Calculated properties

formula, space group, case, method, CBM depth below vacuum [eV]
Ba2GeO2Te2, P21/m, "(010) surface, 6.4 Å film", hybrid DFT (HSE06), 2.68